Computed values

Formula	Space group	System	Theory	Remark	Result
Mn2FeCo intermetallic	Pmm2	ε_[001] = -2%, uniaxial	DFT (LDA)	doubtful	average DOS within approximately ±0.2 eV of the Fermi level 1.171 states/eV per atom; mean Fermi velocity ⟨vF⟩ 2.717 10⁵ m/s
CoNiAsI	P3m1	-	rev-vdW-DF2	-	average DOS within approximately ±0.2 eV of the Fermi level 0.870 states/eV per atom; mean Fermi velocity ⟨vF⟩ 3.120 10⁵ m/s
bcc W	-	-	DFT-PBE	-	average DOS within approximately ±0.2 eV of the Fermi level 0.458 states/eV per atom; mean Fermi velocity ⟨vF⟩ 8.022 10⁵ m/s; energy relative to the face-centred cubic (fcc) structure -486.0 meV atom⁻¹
MoReSe4 (molybdenum rhenium selenide)	P-6m2	pressure: 3 GPa	PBE+D3(BJ)	-	average DOS within approximately ±0.2 eV of the Fermi level 0.484 states/eV per atom
Ga2NP	P-6m2	on the lattice of Al2NP	PBE+D4	doubtful	average DOS within approximately ±0.2 eV of the Fermi level 0.057 states/eV per atom
δ′-NbN	-	+0.8% isotropic strain within the (0001) plane	DFT-PBE	-	average DOS within approximately ±0.2 eV of the Fermi level 0.214 states/eV per atom; mean Fermi velocity ⟨vF⟩ 4.576 10⁵ m/s; ΔE vs. the undeformed cell 2.933 meV atom⁻¹; average in-plane stress (tensile positive) 5.509 GPa
Ta2N (tantalum nitride)	I41/amd	-	LDA (VWN)	-	average DOS within approximately ±0.2 eV of the Fermi level 0.393 states/eV per atom
Ag4Cu3Al intermetallic	Pmm2	+2% isotropic strain within the (100) plane	DFT-PBEsol	-	average DOS within approximately ±0.2 eV of the Fermi level 0.309 states/eV per atom; ΔE vs. the undeformed cell 6.020 meV atom⁻¹; average in-plane stress (tensile positive) 3.493 GPa